Within r2SCAN, rhombohedral AsGa7P6 (R3m) (remark: without LO-TO splitting) is found to have a highest zone-center phonon of 391 cm-1.